Simulation summary

With PBEsol, we obtain for monoclinic (P21/c) HfO2 with La on 6.25% of the cation sites and Ta on 6.25% of the cation sites (stress-free, one quasi-random Hf28La2Ta2O64 cell) (remark: not checked against measurements) a pseudocubic lattice parameter, shortest axis of 5.132 Å, an intermediate pseudocubic lattice constant of 5.206 Å and a maximum pseudocubic lattice parameter of 5.297 Å.

With LDA, we obtain for t-ZrO2:Ba (P42/nmc) with 3.12% Ba on the cation sublattice and 1.56% charge-compensating V_O on the O sublattice (in-plane cell vectors of the polar phase's (111) plane scaled by -3% biaxial strain, own orientation of lowest energy, one special quasi-random Zr31BaO63 cell) (remark: not checked against measurements; the tetragonal cell is distorted, and is tetragonal only on average) a pseudocubic lattice parameter, shortest axis of 5.075 Å, an intermediate pseudocubic lattice constant of 5.083 Å and a maximum pseudocubic lattice parameter of 5.200 Å.

With LDA, we obtain for tetragonal (P42/nmc) HfO2 with Si on 6.25% of the cation sites (clamped to the polar phase's (111) plane at -2% biaxial strain, in its own lowest orientation, one quasi-random Hf30Si2O64 cell) (remark: not checked against measurements; the tetragonal cell is distorted, and is tetragonal only on average) a pseudocubic lattice parameter, shortest axis of 4.990 Å, an intermediate pseudocubic lattice constant of 5.031 Å and a maximum pseudocubic lattice parameter of 5.146 Å.

With PBEsol, we obtain for ZrO2:Sc (6.25 cat%) in the monoclinic P21/c phase with compensating V_O on 1.56% of sites (in-plane cell vectors of the polar phase's (001) plane scaled by 0% biaxial strain, own orientation of lowest energy, one special quasi-random Zr30Sc2O63 cell) (remark: not checked against measurements) a pseudocubic lattice parameter, shortest axis of 5.050 Å, an intermediate pseudocubic lattice constant of 5.246 Å and a maximum pseudocubic lattice parameter of 5.288 Å.

Calculations on tetragonal (P42/nmc) HfO2 with Y on 12.5% of the cation sites, Si on 6.25% of the cation sites and compensating vacancies on 3.12% of the O sites (stress-free, one quasi-random Hf26Y4Si2O62 cell) with HSE06 (remark: not checked against measurements; the tetragonal cell is distorted, and is tetragonal only on average) yield a pseudocubic lattice parameter, shortest axis of 5.099 Å, an intermediate pseudocubic lattice constant of 5.128 Å and a maximum pseudocubic lattice parameter of 5.133 Å.

With PBEsol, we obtain for antipolar orthorhombic (Pbca) Hf0.5Zr0.5O2 (stress-free, one quasi-random Hf16Zr16O64 cell) a pseudocubic lattice parameter, shortest axis of 5.006 Å, an intermediate pseudocubic lattice constant of 5.058 Å and a maximum pseudocubic lattice parameter of 5.233 Å.

Calculations on yttrium and tantalum co-doped tetragonal-phase Hf0.5Zr0.5O2 (P42/nmc), at 12.5% and 12.5% of cation sites, respectively (fully relaxed, single Hf12Zr12Y4Ta4O64 SQS) with PBEsol (remark: not checked against measurements) yield a pseudocubic lattice parameter, shortest axis of 5.088 Å, an intermediate pseudocubic lattice constant of 5.099 Å and a maximum pseudocubic lattice parameter of 5.170 Å.

With r2SCAN+rVV10, we obtain for manganese-doped HfO2, antipolar orthorhombic phase (Pbca), 9.38% of cation sites doped, 4.69% of oxygen sites vacant as compensation (fully relaxed, single Hf29Mn3O61 SQS) (remark: not checked against measurements) a pseudocubic lattice parameter, shortest axis of 5.011 Å, an intermediate pseudocubic lattice constant of 5.075 Å and a maximum pseudocubic lattice parameter of 5.170 Å.

With LDA, we obtain for m-HfO2 (space group P21/c) with substitutional La at 12.5% of cation sites and F at 6.25% of anion sites (fully relaxed, single Hf28La4O60F4 SQS) (remark: not checked against measurements) a pseudocubic lattice parameter, shortest axis of 5.161 Å, an intermediate pseudocubic lattice constant of 5.174 Å and a maximum pseudocubic lattice parameter of 5.311 Å.

With LDA, we obtain for antipolar orthorhombic (Pbca) HfO2 with Ge on 18.8% of the cation sites (stress-free, one quasi-random Hf26Ge6O64 cell) (remark: not checked against measurements) a pseudocubic lattice parameter, shortest axis of 4.915 Å, an intermediate pseudocubic lattice constant of 4.978 Å and a maximum pseudocubic lattice parameter of 5.124 Å.

Calculations on polar orthorhombic (Pca21) Hf0.5Zr0.5O2 with La on 6.25% of the cation sites and compensating vacancies on 1.56% of the O sites (clamped to the polar phase's (001) plane at +3% biaxial strain, in its own lowest orientation, one quasi-random Hf15Zr15La2O63 cell) with r2SCAN (remark: not checked against measurements) yield a pseudocubic lattice parameter, shortest axis of 5.009 Å, an intermediate pseudocubic lattice constant of 5.230 Å and a maximum pseudocubic lattice parameter of 5.457 Å.

Calculations on antipolar orthorhombic (Pbca) HfO2 with Si on 12.5% of the cation sites, with the dopants clustered on neighbouring sites (fully relaxed Hf28Si4O64 supercell) with LDA (remark: not checked against measurements) yield a pseudocubic lattice parameter, shortest axis of 4.919 Å, an intermediate pseudocubic lattice constant of 4.964 Å and a maximum pseudocubic lattice parameter of 5.132 Å.

With r2SCAN+rVV10, we obtain for t-Hf0.5Zr0.5O2:Sc (P42/nmc) with 18.8% Sc on the cation sublattice and 4.69% charge-compensating V_O on the O sublattice (fully relaxed, single Hf13Zr13Sc6O61 SQS) (remark: not checked against measurements; the tetragonal cell is distorted, and is tetragonal only on average; nearer to cubic than to tetragonal) a pseudocubic lattice parameter, shortest axis of 5.078 Å, an intermediate pseudocubic lattice constant of 5.080 Å and a maximum pseudocubic lattice parameter of 5.084 Å.

With PBEsol, we obtain for nickel-doped ZrO2, antipolar orthorhombic phase (Pbca), 6.25% of cation sites doped, 3.12% of oxygen sites vacant as compensation (fully relaxed, single Zr30Ni2O62 SQS) (remark: not checked against measurements) a pseudocubic lattice parameter, shortest axis of 5.014 Å, an intermediate pseudocubic lattice constant of 5.085 Å and a maximum pseudocubic lattice parameter of 5.225 Å.

Calculations on La/Ga co-doped Hf0.5Zr0.5O2 (6.25/6.25 cat.%, antipolar o-phase, Pbca) with 3.12% of its O sites vacant for charge balance (fully relaxed, single Hf14Zr14La2Ga2O62 SQS) with PBEsol (remark: not checked against measurements) yield a pseudocubic lattice parameter, shortest axis of 5.050 Å, an intermediate pseudocubic lattice constant of 5.113 Å and a maximum pseudocubic lattice parameter of 5.205 Å.

With r2SCAN+rVV10, we obtain for Pca2₁ HfO2 with 6.25% Ti on the cation sites (in-plane cell vectors of the polar phase's (111) plane scaled by +2% biaxial strain, own orientation of lowest energy, one special quasi-random Hf30Ti2O64 cell) (remark: not checked against measurements) a pseudocubic lattice parameter, shortest axis of 5.036 Å, an intermediate pseudocubic lattice constant of 5.058 Å and a maximum pseudocubic lattice parameter of 5.285 Å.

Calculations on polar orthorhombic (Pca21) ZrO2 with Sr on 3.12% of the cation sites and compensating vacancies on 1.56% of the O sites (in-plane cell vectors of the polar phase's (001) plane scaled by -3% biaxial strain, own orientation of lowest energy, one special quasi-random Zr31SrO63 cell) with r2SCAN+rVV10 (remark: not checked against measurements) yield a pseudocubic lattice parameter, shortest axis of 4.914 Å, an intermediate pseudocubic lattice constant of 5.123 Å and a maximum pseudocubic lattice parameter of 5.340 Å.

With r2SCAN, we obtain for Ce-doped antipolar orthorhombic Pbca Hf0.5Zr0.5O2 with 6.25% of the cation sites occupied by Ce (in-plane cell vectors of the polar phase's (111) plane scaled by -3% biaxial strain, own orientation of lowest energy, one special quasi-random Hf15Zr15Ce2O64 cell) (remark: not checked against measurements) a pseudocubic lattice parameter, shortest axis of 5.010 Å, an intermediate pseudocubic lattice constant of 5.052 Å and a maximum pseudocubic lattice parameter of 5.209 Å.

With r2SCAN+rVV10, we obtain for t-ZrO2:Fe (P42/nmc) with 18.8% Fe on the cation sublattice and 4.69% charge-compensating V_O on the O sublattice (fully relaxed, single Zr26Fe6O61 SQS) (remark: not checked against measurements; the tetragonal cell is distorted, and is tetragonal only on average; an electronic state is unsure) a pseudocubic lattice parameter, shortest axis of 5.053 Å, an intermediate pseudocubic lattice constant of 5.074 Å and a maximum pseudocubic lattice parameter of 5.144 Å.

Calculations on tetragonal (P42/nmc) HfO2 with Y on 3.12% of the cation sites, Sc on 3.12% of the cation sites and compensating vacancies on 1.56% of the O sites (stress-free, one quasi-random Hf30YScO63 cell) with LDA (remark: not checked against measurements; the tetragonal cell is distorted, and is tetragonal only on average) yield a pseudocubic lattice parameter, shortest axis of 5.013 Å, an intermediate pseudocubic lattice constant of 5.040 Å and a maximum pseudocubic lattice parameter of 5.099 Å.

Calculations on C-doped antipolar orthorhombic Pbca ZrO2 with 6.25% of the cation sites occupied by C (fully relaxed, single Zr30C2O64 SQS) with LDA (remark: not checked against measurements) yield a pseudocubic lattice parameter, shortest axis of 5.003 Å, an intermediate pseudocubic lattice constant of 5.040 Å and a maximum pseudocubic lattice parameter of 5.196 Å.

With PBEsol, we obtain for HfO2:Sc,W (6.25 and 3.12 cat%, respectively) in the monoclinic P21/c phase (fully relaxed, single Hf29Sc2WO64 SQS) (remark: not checked against measurements) a pseudocubic lattice parameter, shortest axis of 5.089 Å, an intermediate pseudocubic lattice constant of 5.168 Å and a maximum pseudocubic lattice parameter of 5.265 Å.

Calculations on HfO2:Sr (6.25 cat%) in the monoclinic P21/c phase with compensating V_O on 3.12% of sites (in-plane cell vectors of the polar phase's (001) plane scaled by -2% biaxial strain, own orientation of lowest energy, one special quasi-random Hf30Sr2O62 cell) with r2SCAN (remark: not checked against measurements) yield a pseudocubic lattice parameter, shortest axis of 4.935 Å, an intermediate pseudocubic lattice constant of 5.168 Å and a maximum pseudocubic lattice parameter of 5.404 Å.

Calculations on t-HfO2:Pr (P42/nmc) with 12.5% Pr on the cation sublattice and 3.12% charge-compensating V_O on the O sublattice (fully relaxed, single Hf28Pr4O62 SQS) with r2SCAN+rVV10 (remark: not checked against measurements; the tetragonal cell is distorted, and is tetragonal only on average) yield a pseudocubic lattice parameter, shortest axis of 5.114 Å, an intermediate pseudocubic lattice constant of 5.123 Å and a maximum pseudocubic lattice parameter of 5.181 Å.